{"formula": "Ni8P2Sc", "sg": "C2/m, monoclinic", "case": "(001) slab, slab thickness = 6.7 Å", "xc": "DFT-r2SCAN", "mean nearest-neighbour distance [Å]": 2.192, "height difference between the highest and lowest nuclei in the film [Å]": 4.975, "shortest interatomic distance d_min [Å]": 2.114}
{"formula": "Rh3W", "sg": "I4/mmm, tetragonal", "case": "(100) slab, slab thickness = 3.8 Å", "xc": "DFT-r2SCAN", "mean nearest-neighbour distance [Å]": 2.523, "height difference between the highest and lowest nuclei in the film [Å]": 3.010, "shortest interatomic distance d_min [Å]": 2.466}
{"formula": "AgAl3Ni2", "sg": "P3m1, trigonal", "case": "(11-20) slab, slab thickness = 8.3 Å", "xc": "DFT-r2SCAN", "mean nearest-neighbour distance [Å]": 2.420, "height difference between the highest and lowest nuclei in the film [Å]": 7.122, "shortest interatomic distance d_min [Å]": 2.277}
{"formula": "NbNi8", "sg": "I4/mmm, tetragonal", "case": "(100) slab, slab thickness = 7.5 Å", "xc": "DFT-PBEsol", "mean nearest-neighbour distance [Å]": 2.420, "height difference between the highest and lowest nuclei in the film [Å]": 6.163, "shortest interatomic distance d_min [Å]": 2.364}
{"formula": "ReSeTe", "sg": "F-43m, cubic", "case": "(001) slab, slab thickness = 10.2 Å", "xc": "DFT-r2SCAN", "mean nearest-neighbour distance [Å]": 2.538, "height difference between the highest and lowest nuclei in the film [Å]": 8.227, "shortest interatomic distance d_min [Å]": 2.381}
{"formula": "KNaRbSb", "sg": "P-3m1, trigonal", "case": "(10-10) slab, slab thickness = 4.9 Å", "xc": "DFT-r2SCAN", "mean nearest-neighbour distance [Å]": 3.154, "height difference between the highest and lowest nuclei in the film [Å]": 4.151, "shortest interatomic distance d_min [Å]": 2.835}
{"formula": "CaZn2Bi2", "sg": "P-3m1", "case": "(10-11) surface, 10.4 Å film", "xc": "DFT-r2SCAN", "mean nearest-neighbour distance [Å]": 2.805, "height difference between the highest and lowest nuclei in the film [Å]": 7.989, "shortest interatomic distance d_min [Å]": 2.669}
{"formula": "Co3Ir4Ru", "sg": "P4/mmm, tetragonal", "case": "(110) slab, slab thickness = 3.7 Å", "xc": "DFT-r2SCAN", "mean nearest-neighbour distance [Å]": 2.498, "height difference between the highest and lowest nuclei in the film [Å]": 1.862, "shortest interatomic distance d_min [Å]": 2.447}
{"formula": "CdO2Zn", "sg": "Cmc2_1, orthorhombic", "case": "(010) slab, slab thickness = 12.6 Å", "xc": "DFT-HSE06", "mean nearest-neighbour distance [Å]": 2.006, "height difference between the highest and lowest nuclei in the film [Å]": 11.22, "shortest interatomic distance d_min [Å]": 1.929}
{"formula": "AgAs2AuBa2", "sg": "P-6m2, hexagonal", "case": "(11-20) slab, slab thickness = 6.8 Å", "xc": "DFT-r2SCAN", "mean nearest-neighbour distance [Å]": 2.791, "height difference between the highest and lowest nuclei in the film [Å]": 4.804, "shortest interatomic distance d_min [Å]": 2.520}
{"formula": "InPd3", "sg": "P6_3/mmc, hexagonal", "case": "(0001) slab, slab thickness = 11.3 Å", "xc": "DFT-r2SCAN", "mean nearest-neighbour distance [Å]": 2.791, "height difference between the highest and lowest nuclei in the film [Å]": 9.094, "shortest interatomic distance d_min [Å]": 2.781}
{"formula": "CaLa2Mg5", "sg": "I4/mmm, tetragonal", "case": "(100) slab, slab thickness = 9.9 Å", "xc": "DFT-r2SCAN", "mean nearest-neighbour distance [Å]": 3.214, "height difference between the highest and lowest nuclei in the film [Å]": 8.612, "shortest interatomic distance d_min [Å]": 3.066}
{"formula": "VPt", "sg": "P4/mmm", "case": "(110) surface, 9.4 Å film", "xc": "DFT-r2SCAN", "mean nearest-neighbour distance [Å]": 2.617, "height difference between the highest and lowest nuclei in the film [Å]": 7.502, "shortest interatomic distance d_min [Å]": 2.555}
{"formula": "BPt2Rh", "sg": "Pmmn, orthorhombic", "case": "(100) slab, slab thickness = 6.9 Å", "xc": "DFT-r2SCAN", "mean nearest-neighbour distance [Å]": 2.043, "height difference between the highest and lowest nuclei in the film [Å]": 5.366, "shortest interatomic distance d_min [Å]": 1.927}
{"formula": "SSbU", "sg": "P4/nmm, tetragonal", "case": "(100) slab, slab thickness = 10.0 Å", "xc": "DFT-PBEsol", "mean nearest-neighbour distance [Å]": 2.753, "height difference between the highest and lowest nuclei in the film [Å]": 8.695, "shortest interatomic distance d_min [Å]": 2.575}
{"formula": "F6NaRe", "sg": "Fm-3m, cubic", "case": "(001) slab, slab thickness = 8.4 Å", "xc": "DFT-r2SCAN", "mean nearest-neighbour distance [Å]": 1.931, "height difference between the highest and lowest nuclei in the film [Å]": 8.072, "shortest interatomic distance d_min [Å]": 1.844}